Computed values

compound	system	theory	remark	pseudocubic short-axis length [Å]	median of the three pseudocubic lattice parameters [Å]	longest pseudocubic lattice parameter [Å]
monoclinic P21/c HfO2 doped with 12.5% Ti on the cation sites	Hf28Ti4O64 SQS supercell, one configuration, matched to the polar phase's (001) plane at -2% biaxial strain, own lowest-energy orientation	DFT-LDA	not checked against measurements	4.838	5.053	5.258
m-HfO2 (space group P21/c) with substitutional La at 12.5% and Ce at 6.25% of cation sites plus charge-compensating vacancies at 3.12% of O sites	stress-free, Hf26La4Ce2O62 SQS supercell, one configuration	r2SCAN meta-GGA	not checked against measurements	5.196	5.261	5.380
Ca-doped m-HfO2 (P21/c), 3.12 cat% Ca, with 1.56% compensating O vacancies	Hf31CaO63 SQS supercell, one configuration, matched to the polar phase's (001) plane at 0% biaxial strain, own lowest-energy orientation	r2SCAN meta-GGA	not checked against measurements	5.034	5.251	5.290
yttrium-doped tetragonal ZrO2 (space group P42/nmc) with Y on 12.5% of its cation sites and compensating vacancies on 3.12% of its O sites	Zr28Y4O62 SQS supercell, one configuration, matched to the polar phase's (111) plane at -2% biaxial strain, own lowest-energy orientation	DFT-LDA	not checked against measurements	5.058	5.062	5.074
polar orthorhombic (Pca21) Hf0.5Zr0.5O2 with Ti on 6.25% of the cation sites	clamped to the polar phase's (001) plane at -2% biaxial strain, in its own lowest orientation, one quasi-random Hf15Zr15Ti2O64 cell	r²SCAN+rVV10	not checked against measurements	4.918	5.138	5.259
polar orthorhombic (Pca21) HfO2	clamped to the polar phase's (111) plane at -3% biaxial strain, in its own lowest orientation	DFT-LDA	not checked against measurements	4.931	4.945	5.114
Hf0.5Zr0.5O2 + 6.25 at.% Ga (cation basis), orthorhombic Pbca, antipolar, with 1.56% of O sites empty to balance the dopant charge	Hf15Zr15Ga2O63 SQS supercell, one configuration, matched to the polar phase's (111) plane at +2% biaxial strain, own lowest-energy orientation	r²SCAN+rVV10	not checked against measurements	5.049	5.104	5.261
tetragonal (P42/nmc) Hf0.5Zr0.5O2 with Ca on 3.12% of the cation sites and compensating vacancies on 1.56% of the O sites	clamped to the polar phase's (001) plane at -2% biaxial strain, in its own lowest orientation, one quasi-random Zr16Hf15CaO63 cell	r2SCAN meta-GGA	not checked against measurements	4.954	5.164	5.226
polar o-Hf0.5Zr0.5O2 with 6.25% of the cations replaced by Si	Hf15Zr15Si2O64 SQS supercell, one configuration, matched to the polar phase's (111) plane at -1% biaxial strain, own lowest-energy orientation	DFT-LDA	not checked against measurements	4.945	4.968	5.215
antimony-doped tetragonal HfO2 (space group P42/nmc) with Sb on 18.8% of its cation sites and compensating vacancies on 4.69% of its O sites	stress-free, Hf26Sb6O61 SQS supercell, one configuration	DFT (PBEsol)	not checked against measurements; the tetragonal cell is distorted, and is tetragonal only on average	5.111	5.117	5.201
Hf0.5Zr0.5O2:Nb,N (antipolar Pbca, Nb = 6.25% of cations, N = 3.12% of anions)	stress-free, Hf15Zr15Nb2O62N2 SQS supercell, one configuration	DFT (PBEsol)	not checked against measurements	4.999	5.055	5.226
monoclinic (P21/c) HfO2 with Sr on 6.25% of the cation sites and compensating vacancies on 3.12% of the O sites	clamped to the polar phase's (111) plane at 0% biaxial strain, in its own lowest orientation, one quasi-random Hf30Sr2O62 cell	DFT (PBEsol)	not checked against measurements; the monoclinic phase is strongly distorted	5.085	5.181	5.386
HfO2:Sr (Pca2₁, 3.12% cation-site substitution, 1.56% of O sites vacant for charge balance)	Hf31SrO63 SQS supercell, one configuration, matched to the polar phase's (001) plane at +1% biaxial strain, own lowest-energy orientation	DFT (PBEsol)	not checked against measurements	5.001	5.073	5.292
Hf0.5Zr0.5O2 with the monoclinic P21/c crystal structure	Hf16Zr16O64 SQS supercell, one configuration, matched to the polar phase's (001) plane at +2% biaxial strain, own lowest-energy orientation	DFT (PBEsol)	not checked against measurements	5.131	5.135	5.347
monoclinic ZrO2, space group P21/c, anion-doped with nitrogen (3.12% of anion sites) and containing 1.56% compensating oxygen vacancies	pseudomorphic to the polar phase's (111) plane biaxially strained by +2%, adopting its own minimum-energy orientation, Zr32O61N2 cell	r²SCAN+rVV10	not checked against measurements	4.985	5.144	5.340
monoclinic Al:HfO2 (space group P21/c) with 12.5% Al on the cation sublattice, 3.12% compensating vacancies on the O sublattice and sequential dopant filling of adjacent cation layers perpendicular to the polar phase's c axis	no external stress, supercell composition Hf28Al4O62	DFT (PBEsol)	not checked against measurements	5.080	5.104	5.287
monoclinic (P21/c) ZrO2 with La on 12.5% of the cation sites and compensating vacancies on 3.12% of the O sites	stress-free, one quasi-random Zr28La4O62 cell	r²SCAN+rVV10	not checked against measurements	5.210	5.273	5.355
Y-Nb co-doped m-ZrO2 (P21/c), 6.25 cat% Y and 6.25 cat% Nb	Zr28Y2Nb2O64 SQS supercell, one configuration, matched to the polar phase's (001) plane at 0% biaxial strain, own lowest-energy orientation	DFT (PBEsol)	not checked against measurements	5.059	5.262	5.286
magnesium-doped tetragonal ZrO2 (space group P42/nmc) with Mg on 3.12% of its cation sites and compensating vacancies on 1.56% of its O sites	Zr31MgO63 SQS supercell, one configuration, matched to the polar phase's (001) plane at -1% biaxial strain, own lowest-energy orientation	r²SCAN+rVV10	not checked against measurements	5.008	5.096	5.209
tetragonal (P42/nmc) HfO2 with Al on 6.25% of the cation sites, Y on 6.25% of the cation sites and compensating vacancies on 3.12% of the O sites	stress-free, one quasi-random Hf28Al2Y2O62 cell	DFT (PBEsol)	not checked against measurements; the tetragonal cell is distorted, and is tetragonal only on average	5.075	5.080	5.128
lanthanum-doped tetragonal HfO2 (space group P42/nmc) with La on 6.25% of its cation sites and compensating vacancies on 1.56% of its O sites	Hf30La2O63 SQS supercell, one configuration, matched to the polar phase's (111) plane at -3% biaxial strain, own lowest-energy orientation	DFT (PBEsol)	not checked against measurements; the tetragonal cell is distorted, and is tetragonal only on average	5.076	5.101	5.140
tetragonal (P42/nmc) Hf0.5Zr0.5O2 with Sr on 6.25% of the cation sites and compensating vacancies on 3.12% of the O sites	stress-free, one quasi-random Hf15Zr15Sr2O62 cell	r2SCAN meta-GGA	not checked against measurements; the tetragonal cell is distorted, and is tetragonal only on average	5.121	5.132	5.186
ZrO2 with the monoclinic P21/c crystal structure	εxx = εyy = -2% referred to the polar phase's (101) plane, this phase's own lowest-energy orientation	r2SCAN meta-GGA	not checked against measurements; the monoclinic phase is strongly distorted	4.970	5.222	5.504
monoclinic P21/c HfO2 doped with 12.5% Ce on the cation sites	Hf28Ce4O64 SQS supercell, one configuration, matched to the polar phase's (001) plane at 0% biaxial strain, own lowest-energy orientation	DFT (PBEsol)	not checked against measurements	5.071	5.266	5.313
lead-doped tetragonal Hf0.5Zr0.5O2 (space group P42/nmc) with Pb on 9.38% of its cation sites and compensating vacancies on 4.69% of its O sites	stress-free, Zr15Hf14Pb3O61 SQS supercell, one configuration	HSE06 hybrid DFT	not checked against measurements; the tetragonal cell is distorted, and is tetragonal only on average	5.110	5.153	5.218
antipolar orthorhombic (Pbca) ZrO2 with Ce on 12.5% of the cation sites, with the dopants filling adjacent cation planes in turn, normal to the polar phase's b axis	stress-free, Zr28Ce4O64 cell	DFT (PBEsol)	-	5.084	5.124	5.276
antipolar orthorhombic (Pbca) Hf0.5Zr0.5O2 with Ca on 6.25% of the cation sites and Nb on 12.5% of the cation sites	stress-free, one quasi-random Hf13Zr13Nb4Ca2O64 cell	r²SCAN+rVV10	not checked against measurements	5.007	5.070	5.240
polar orthorhombic (Pca21) ZrO2 with Ba on 3.12% of the cation sites and compensating vacancies on 1.56% of the O sites	clamped to the polar phase's (001) plane at -3% biaxial strain, in its own lowest orientation, one quasi-random Zr31BaO63 cell	DFT-LDA	not checked against measurements	4.867	5.075	5.290
antipolar Pbca phase of HfO2 with 6.25% Ce substitution on the cation sublattice	Hf30Ce2O64 SQS supercell, one configuration, matched to the polar phase's (111) plane at +1% biaxial strain, own lowest-energy orientation	r²SCAN+rVV10	not checked against measurements	5.056	5.091	5.261
antipolar orthorhombic Pbca Hf0.5Zr0.5O2 with cation fractions of 12.5% indium and 12.5% tantalum	stress-free, Hf12Zr12In4Ta4O64 SQS supercell, one configuration	r²SCAN+rVV10	not checked against measurements	5.001	5.062	5.226
HfO2:Mg (Pca2₁, 3.12% cation-site substitution, 1.56% of O sites vacant for charge balance)	Hf31MgO63 SQS supercell, one configuration, matched to the polar phase's (111) plane at 0% biaxial strain, own lowest-energy orientation	DFT (PBEsol)	not checked against measurements	5.022	5.050	5.223
monoclinic (P21/c) ZrO2 with La on 12.5% of the cation sites and compensating vacancies on 3.12% of the O sites, with the dopants filling adjacent cation planes in turn, normal to the polar phase's a axis	no external stress, supercell composition Zr28La4O62	DFT (PBEsol)	not checked against measurements	5.204	5.221	5.356